Within GGA-PBEsol, Fe4Pt [I4/m] (spins up-up-down) is found to have an average nearest-neighbor distance of 2.476 Å.

Y4O4IBr3 [I4mm] (fixed Np4O4IBr3 cell) was studied in rev-vdW-DF2, where its average nearest-neighbor distance equals 2.579 Å and its mean distance between the yttrium site and the 4 closest atoms equals 2.247 Å.

TaFe [Pm-3m] (spins tetrahedral) was studied in GGA-PBEsol, where its average nearest-neighbor distance equals 2.621 Å.

Within r²SCAN, TaNb3Mo3Al [R3] (+1.5% biaxial strain in the (11-20) plane, other dimensions held) is found to have an average nearest-neighbor distance of 2.645 Å, a shortest Mo–neighbor distance in the first coordination shell of 2.565 Å and a longest Mo bond length in the first coordination shell of 3.210 Å.

Within r²SCAN, BaCaIn2Bi4 [Imma] (on the lattice of BaCaMg2Bi4) is found to have an average nearest-neighbor distance of 3.181 Å and a mean distance between the indium site and the 8 closest atoms of 3.238 Å.

Pt2NiAgCo8 [P2/m] (on the lattice of Pt2NiAgCu8) was studied in GGA-PBEsol, where its average nearest-neighbor distance equals 2.475 Å and its mean distance between the cobalt site and the 12 closest atoms equals 2.590 Å.

Pb6S5Se [C2/m] (under uniaxial strain of +1.6% in the [100] direction, other dimensions fixed) was studied in HSE, where its average nearest-neighbor distance equals 2.989 Å, its shortest Se–neighbor distance in the first coordination shell equals 3.055 Å and its longest Se bond length in the first coordination shell equals 3.089 Å.

Within GGA-PBEsol, BiSn2Zn2AsSb2 [P1] (under uniaxial strain of +2.4% in the [001] direction, other dimensions fixed) is found to have an average nearest-neighbor distance of 2.599 Å, a shortest Sn–neighbor distance in the first coordination shell of 2.680 Å and a longest Sn bond length in the first coordination shell of 2.918 Å.

Within GGA-PBEsol, MnZrGe [I4/mmm] (under uniaxial strain of +2.25% in the [001] direction, other dimensions fixed) is found to have an average nearest-neighbor distance of 2.584 Å, a shortest Zr–neighbor distance in the first coordination shell of 2.739 Å and a longest Zr bond length in the first coordination shell of 3.005 Å.

Cd2GeSiN4 [I-42m] ((001) plane strained biaxially by +3%, remaining dimensions unchanged) was studied in r²SCAN, where its average nearest-neighbor distance equals 1.936 Å, its shortest N–neighbor distance in the first coordination shell equals 1.800 Å and its longest N bond length in the first coordination shell equals 1.933 Å.

Within r²SCAN, Al2Ga4N3AsP2 [R3] ((0001) plane strained biaxially by +2.4%, remaining dimensions unchanged) is found to have an average nearest-neighbor distance of 2.098 Å, a shortest Al–neighbor distance in the first coordination shell of 2.071 Å and a longest Al bond length in the first coordination shell of 2.091 Å.

In3Sc3Sb2Se4 [P-1] (fixed Sc3In3Sb2Te4 cell) was studied in r²SCAN, where its average nearest-neighbor distance equals 2.803 Å and its mean distance between the selenium site and the 6 closest atoms equals 3.098 Å.

CuSF [C2/m] was studied in r²SCAN+D3(BJ), where its average nearest-neighbor distance equals 1.946 Å and its avg. 1NN shell distance (S site) equals 1.990 Å.

Hf3O [R32] was studied in GGA-PBEsol (remark: doubtful), where its average nearest-neighbor distance equals 2.221 Å, its lattice parameter c equals 30.39 Å and its mean distance between the hafnium site and the 2 closest atoms equals 2.222 Å.

Within GGA-PBEsol, Al2PdFe [P4/mmm] (fixed FeNiAl2 cell) is found to have an average nearest-neighbor distance of 2.430 Å and a mean distance between the palladium site and the 14 closest atoms of 2.676 Å.

B2 RuTi [Pm-3m] (shear strain of +4.5% between the [110] and [001] directions) was studied in r²SCAN, where its average nearest-neighbor distance equals 2.602 Å, its shortest Ru–neighbor distance in the first coordination shell equals 2.602 Å and its longest Ru bond length in the first coordination shell equals 2.715 Å.

Within HSE, PdBaS2 [Cmcm] ((001) plane strained biaxially by -3%, remaining dimensions unchanged) is found to have an average nearest-neighbor distance of 2.524 Å, a shortest Ba–neighbor distance in the first coordination shell of 3.057 Å and a longest Ba bond length in the first coordination shell of 3.380 Å.

ZnCuRhY3Mg3 [P-62c] (shear strain of +3.38% between the [1-100] and [11-20] directions) was studied in r²SCAN, where its average nearest-neighbor distance equals 2.815 Å, its shortest Y–neighbor distance in the first coordination shell equals 2.948 Å and its longest Y bond length in the first coordination shell equals 3.415 Å.

Within r²SCAN, LaCuOS (lanthanum copper oxysulfide) [P4/nmm] (fixed LaCuOSe cell) is found to have an average nearest-neighbor distance of 2.419 Å and a mean distance between the sulfur site and the 4 closest atoms of 2.448 Å.

Within r²SCAN, HfAgZn2 [Fm-3m] (on the lattice of LaAgZn2) is found to have an average nearest-neighbor distance of 2.995 Å and a mean distance between the hafnium site and the 8 closest atoms of 2.995 Å.

Sr2Zn4Ga3Sn [P-4m2] (+2.4% biaxial strain in the (110) plane, other dimensions held) was studied in r²SCAN, where its average nearest-neighbor distance equals 2.780 Å, its shortest Sr–neighbor distance in the first coordination shell equals 3.364 Å and its longest Sr bond length in the first coordination shell equals 3.677 Å.

Within r²SCAN, Cr4Ta5 [I4/mmm] (fixed Ta5W4 cell) is found to have an average nearest-neighbor distance of 2.733 Å and a mean distance between the chromium site and the 8 closest atoms of 2.752 Å.

Within r²SCAN, hcp titanium ((11-20) plane strained biaxially by +1%, remaining dimensions unchanged) is found to have an average nearest-neighbor distance of 2.892 Å, a shortest Ti–neighbor distance in the first coordination shell of 2.892 Å and a longest Ti bond length in the first coordination shell of 2.957 Å.

Bi2ScS4 [R-3m] (fixed ScBi2Se4 cell) was studied in r²SCAN+rVV10, where its average nearest-neighbor distance equals 2.672 Å and its mean distance between the sulfur site and the 3 closest atoms equals 2.669 Å.

SnAu6Ti [C2/m] ((001) plane strained biaxially by +2.25%, remaining dimensions unchanged) was studied in r²SCAN, where its average nearest-neighbor distance equals 2.866 Å, its shortest Au–neighbor distance in the first coordination shell equals 2.841 Å and its longest Au bond length in the first coordination shell equals 3.214 Å.

AgCs2GeBr5Cl [I4mm] (fixed Cs2AgPbBr5Cl cell) was studied in r²SCAN, where its average nearest-neighbor distance equals 2.925 Å and its mean distance between the germanium site and the 6 closest atoms equals 2.691 Å.

Within GGA-PBEsol, Co3Ni3RuTi [Amm2] (fixed TiRuNi3Al3 cell) is found to have an average nearest-neighbor distance of 2.477 Å and a mean distance between the cobalt site and the 14 closest atoms of 2.697 Å.

Within r²SCAN+rVV10, SrPbAsBr [R3m] (fixed PbSrPBr cell) is found to have an average nearest-neighbor distance of 2.967 Å and a mean distance between the arsenic site and the 6 closest atoms of 2.965 Å.

Within r²SCAN, ordered Sn0.25Si0.75 [P-4m2] (fixed GeSi3 cell) is found to have an average nearest-neighbor distance of 2.356 Å and a mean distance between the tin site and the 4 closest atoms of 2.460 Å.

Within r²SCAN, PtLa4Se3 [Cmmm] (under uniaxial strain of +1% in the [010] direction, other dimensions fixed) is found to have an average nearest-neighbor distance of 3.005 Å, a shortest Se–neighbor distance in the first coordination shell of 3.039 Å and a longest Se bond length in the first coordination shell of 3.162 Å.

Within r²SCAN, InBi (indium monobismuthide) [P42/mnm] (fixed InSb cell) is found to have an average nearest-neighbor distance of 2.821 Å and a mean distance between the bismuth site and the 4 closest atoms of 2.846 Å.

CuCoRhIr [P3m1] (collinear uudd ordering) was studied in GGA-PBEsol, where its average nearest-neighbor distance equals 2.556 Å.